Compound  Space group  System  experiment  Functional  Result
MnCoPt2  #47  -  -  PBEsol  near-Fermi-level density of states (DOS, window half-width ≈ 0.4 eV) 1.008 states/eV per atom; max. atomic spin moment ms 3.337 μB
Au2Ag3In5Sn2  #8  -1% equibiaxial strain in (001)  -  vdW-DF-C09  near-Fermi-level density of states (DOS, window half-width ≈ 0.4 eV) 0.359 states/eV per atom
VSnSe4  P2/m  -1.5% uniaxial strain along [010]  -  LDA  near-Fermi-level density of states (DOS, window half-width ≈ 0.4 eV) 0.598 states/eV per atom; max. atomic spin moment ms 0.832 μB
TiTaNbAl9  #42  sheared by +3% between the [001] and [010] axes  -  r²SCAN  near-Fermi-level density of states (DOS, window half-width ≈ 0.4 eV) 0.252 states/eV per atom; ΔE vs. the undeformed cell 4.962 meV/atom; τ_shear 3.400 GPa
B2 MnPd  -  -2% strain applied along the [001] axis  unstrained MnPd (P4/mmm): ordered moment 4.4 μB (for Mn, neutron diffraction)  LDA (VWN)  near-Fermi-level density of states (DOS, window half-width ≈ 0.4 eV) 0.614 states/eV per atom; max. atomic spin moment ms 3.698 μB
Zr3Si3N8  #166  -  -  rSCAN  near-Fermi-level density of states (DOS, window half-width ≈ 0.4 eV) 0.049 states/eV per atom
WMo2N3  #194  -1.6% equibiaxial strain in (0001)  -  r²SCAN  near-Fermi-level density of states (DOS, window half-width ≈ 0.4 eV) 0.444 states/eV per atom
ordered ZrSe0.5Te1.5  #156  -  -  r²SCAN+SOC  near-Fermi-level density of states (DOS, window half-width ≈ 0.4 eV) 0.281 states/eV per atom